First-principles data

HSE06 + Boltzmann transport with a constant relaxation time gives orthorhombic LuOsB2 (Pnma) (r2SCAN-optimized geometry with lattice parameters b < a < c) (remark: the same calculation in r2SCAN missed its lab check on Hall coefficients for a constant mean free path; a component's sign depends on the scattering that is assumed) a low-field Hall coefficient R0 for H ∥ a at T = 295 K of -38.2 ×10⁻¹⁰ m³/C, an ordinary RH at 295 K (H ∥ b, low-field limit, negative if electron-like) of 8.17 ×10⁻¹⁰ m³/C, a normal Hall coefficient at 295 K in a weak magnetic field parallel to c (negative for n-type conduction) of 11.5 ×10⁻¹⁰ m³/C and an orientation-averaged normal Hall coefficient at 295 K (low field, negative for n-type conduction) of -6.16 ×10⁻¹⁰ m³/C.

DFT (r2SCAN) predicts that layered hexagonal (held flat) AlN with Ca on 8.33% of the cation sites and Ta on 4.17% of the cation sites (stress-free, one quasi-random Al42Ca4Ta2N48 cell) (remark: not checked against measurements) has a unit-cell parameter a of 3.366 Å and a unit-cell dimension along the c axis of 4.236 Å.